Computed values

Q: What does r2SCAN+rVV10 give for the band of the twist of CH2 bonded to two C (mixed with the twist of CH2 bonded to C and N; the higher in wavenumber of 2 such; one mode per cell) at the reacting site after the step O-H* + SiMe3(NC4H8) → O-SiMe2(NC4H8)* + CH4 on amorphous SiO2 with a surface OH density of 4.1 nm⁻² (supercell cross-section 1.5 nm²) (remark: not checked against measurements; one small patch, and a learned potential made the glass; the product may have lower forms)?
A: The per-cell infrared absorption intensity for light polarized normal to the surface is 0.2 km/mol.